First-principles data

In replacing Ta (InTa) in trirutile NiTa₂O₆ (1/8 substitution) was studied in DFT-HSE06, where its computed gap between filled and empty levels equals 1.101 eV, its net spin moment of the cell equals 6 μB and its largest spin moment on one atom equals 1.747 μB.
Within DFT-HSE06, the (10-10) surface of Sc2Co3Ga (space group P63/mmc) (12.9 Å film) (remark: doubtful: it includes the strain energy of another functional's geometry) is found to have a surface energy of 1.7 J/m².
Nb₈Fe (space group Fmmm) was studied in DFT-HSE06, where its density of states within about 0.2 eV of the Fermi level equals 0.818 states/eV per atom.
ScLiSe₂ (space group P4̄2₁m) was studied in DFT-PBEsol, where its volume equals 20 Å³ per atom.